{"compound": "amorphous InGaZnO4 of low density (4.75 g/cm³)", "system": "O atom (neighbours Ga at 1.91 Å (which has 4 O), In at 1.99 Å (4 O), In at 2.04 Å (5 O); 2.8 Å from the defect) at an O vacancy holding one H (charge +1; as H on metal; the missing O was bonded to 2 In and 1 Ga; nearest metals Ga at 1.8 Å, In at 2.3 Å, In at 2.7 Å, Zn at 3.2 Å and In at 3.5 Å)", "method": "LAK ΔSCF on r2SCAN geometries", "remark": "not checked against measurements; a learned potential made the glass; without the cell's charged background, about 0.2 eV higher per unit of positive charge", "O 1s core-level binding energy shift relative to the O average in the defect-free film [eV]": 0.34}